First-principles data

When TiTaWMo (Cmm2) is calculated with EAM (force field), the lowest optical phonon frequency at Γ (imaginary shown as negative) is 69.47 cm⁻¹.

When orthorhombic TiNbGe2 (Cmmm) is calculated with PET-OMAD-S (machine-learned potential), the lowest optical phonon frequency at Γ (imaginary shown as negative) is -26.92 cm⁻¹.

We ran MACE-MPA-0+D3(BJ) (machine-learned potential) on monoclinic BiSbSTe2 (C2/m) and found that its lowest optical phonon frequency at Γ (imaginary shown as negative) is 46.02 cm⁻¹.

When rhombohedral In2TeSe (R3m) is calculated with r2SCAN+D3(BJ), the lowest optical phonon frequency at Γ (imaginary shown as negative) is 37.22 cm⁻¹.

We ran DFT-PBE on monoclinic Ni2GeSi (P21/m) and found that its lowest optical phonon frequency at Γ (imaginary shown as negative) is 132.5 cm⁻¹.

We ran PET-OMat-S (machine-learned potential) on HfW2CrN2 (P4mm) and found that its lowest optical phonon frequency at Γ (imaginary shown as negative) is 106.6 cm⁻¹.

We ran DFT-PBE on rhombohedral PbCdSSe (R3m) and found that its lowest optical phonon frequency at Γ (imaginary shown as negative) is 53.58 cm⁻¹.

When orthorhombic Ag2SnTe3 (Imm2) is calculated with SevenNet-0 (machine-learned potential), the lowest optical phonon frequency at Γ (imaginary shown as negative) is 22.18 cm⁻¹.

We ran DFT-PBEsol on trigonal InAuNiSn (P3m1) and found that its lowest optical phonon frequency at Γ (imaginary shown as negative) is 101.8 cm⁻¹.

When Mg4CdO5 (Immm) is calculated with MACE-MPA-0 (machine-learned potential), the lowest optical phonon frequency at Γ (imaginary shown as negative) is 99.23 cm⁻¹.

We ran PET-OMat-S (machine-learned potential) on monoclinic Re2SiGe (P21) and found that its lowest optical phonon frequency at Γ (imaginary shown as negative) is 86.53 cm⁻¹.

When monoclinic FeCo2Ni3 (C2/m) is calculated with MEAM (force field), the lowest optical phonon frequency at Γ (imaginary shown as negative) is 157.4 cm⁻¹.

When ScBi2SbTe6 (Cm) is calculated with PET-MAD-S 1.6+D3(BJ) (machine-learned potential), the lowest optical phonon frequency at Γ (imaginary shown as negative) is 36.20 cm⁻¹.

When TiMo3N2 (Imm2) is calculated with DFT-PBEsol, the lowest optical phonon frequency at Γ (imaginary shown as negative) is 153.1 cm⁻¹.

We ran DFT-PBEsol on ScInGa2O6 (P-3m1) and found that its lowest optical phonon frequency at Γ (imaginary shown as negative) is 95.32 cm⁻¹ and its average high-frequency dielectric constant is 4.501.

We ran MEAM (force field) on monoclinic CoCu (C2/m) and found that its lowest optical phonon frequency at Γ (imaginary shown as negative) is 139.8 cm⁻¹.

When orthorhombic LiYAlSi2 (Imm2) is calculated with PET-OMat-S (machine-learned potential), the lowest optical phonon frequency at Γ (imaginary shown as negative) is 101.1 cm⁻¹.

We ran PET-OMat-S (machine-learned potential) on monoclinic Sb4Se3Te3 (C2/m) and found that its lowest optical phonon frequency at Γ (imaginary shown as negative) is 31.61 cm⁻¹.

We ran DFT-PBEsol on monoclinic Ti6GaAl5 (C2/m) and found that its lowest optical phonon frequency at Γ (imaginary shown as negative) is 99.00 cm⁻¹.

When Li4Ag2PbBi (R3m) is calculated with DFT-PBEsol, the lowest optical phonon frequency at Γ (imaginary shown as negative) is 36.87 cm⁻¹.

We ran SevenNet-l3i5+D3(BJ) (machine-learned potential) on Bi2Sb2SeTe5 (Pm) and found that its lowest optical phonon frequency at Γ (imaginary shown as negative) is 38.97 cm⁻¹.

We ran PET-OMat-S (machine-learned potential) on trigonal Ba2SrSi6 (P-3m1) and found that its lowest optical phonon frequency at Γ (imaginary shown as negative) is 62.38 cm⁻¹.

We ran PET-OMat-S (machine-learned potential) on rhombohedral RuPdSi4 (R-3m) and found that its lowest optical phonon frequency at Γ (imaginary shown as negative) is 59.44 cm⁻¹.

When orthorhombic Hf2TiC3 (Immm) is calculated with SevenNet-l3i5 (machine-learned potential), the lowest optical phonon frequency at Γ (imaginary shown as negative) is 131.4 cm⁻¹.

We ran DFT-PBE on rhombohedral Al5P4As (R3m) and found that its lowest optical phonon frequency at Γ (imaginary shown as negative) is 63.06 cm⁻¹.

When tetragonal Fe2Co3Ga (P4/mmm) is calculated with PET-OMat-S (machine-learned potential), the lowest optical phonon frequency at Γ (imaginary shown as negative) is 135.3 cm⁻¹.

We ran PET-OMAD-S+D3(BJ) (machine-learned potential) on Mo3S4Se2 (Cm) and found that its lowest optical phonon frequency at Γ (imaginary shown as negative) is 122.6 cm⁻¹.

We ran PET-OMAD-S+D3(BJ) (machine-learned potential) on Zn2AsBr (R3m) and found that its lowest optical phonon frequency at Γ (imaginary shown as negative) is 34.39 cm⁻¹.

We ran PET-OMat-S (machine-learned potential) on tetragonal LaCuCoGe2 (I-4m2) and found that its lowest optical phonon frequency at Γ (imaginary shown as negative) is 81.00 cm⁻¹.

When rhombohedral Cd2AsCl (R3m) is calculated with DFT-PBEsol, the lowest optical phonon frequency at Γ (imaginary shown as negative) is 28.11 cm⁻¹.

When monoclinic PbCdI4 (P2/m) is calculated with PBE+D3(BJ), the lowest optical phonon frequency at Γ (imaginary shown as negative) is 33.29 cm⁻¹.

When monoclinic MgCdCl2Br2 (Cm) is calculated with PET-OMAD-S+D3(BJ) (machine-learned potential), the lowest optical phonon frequency at Γ (imaginary shown as negative) is 63.87 cm⁻¹.